- CaTa2O6 (P4/mmm), on the lattice of SrTa2O6: r2SCAN calculated smallest direct gap 3.213 eV
- monoclinic C2H6O6 (No. 14): HSE06+D3(BJ) calculated smallest direct gap 5.464 eV